Compound & Space group & System & Method & Remark & Result \\
\hline
LaZnPS & R-3m, No. 166 & neutral Zn on the La site, 32 atoms per supercell, pure elements as reference & hybrid DFT (HSE06) & doubtful: it includes the strain energy of another functional's geometry & E_f 4.9 eV \\
In2Ga3P4As & Cm, No. 8 & (010) face, 8.0 Å thick film & DFT (PBEsol) & - & specific surface energy 0.7 J/m^2 \\
wurtzite MgSe & - & Na substitutional on Mg, 1 out of 18 & GAM & - & net spin magnetic moment per cell 0.999 μ_B; largest local magnetic moment (spin contribution) 0.126 μ_B \\
LaPt3Sb & I4mm, No. 107 & (100) face, 12.5 Å thick film & mBEEF & - & D(E) averaged from about 0.2 eV below to about 0.2 eV above EF 0.524 states/eV per atom \\